Crystal  Space group  Method  Valley splitting of the valence edge in r2SCAN [meV]
BiAu3S3  R3c  r²SCAN with spin-orbit coupling  0.000
Li4BiS2Br3  P3m1, no. 156  r²SCAN with spin-orbit coupling  6
lithium gold iodide (LiAuI2)  P3221, no. 154  r²SCAN with spin-orbit coupling  3
Hg2AuS2F  C2, no. 5  r²SCAN with spin-orbit coupling  0.000
chalcopyrite-type BeSiP2  -  r²SCAN with spin-orbit coupling  0.000
TiAuAl  F-43m  r²SCAN with spin-orbit coupling  0.000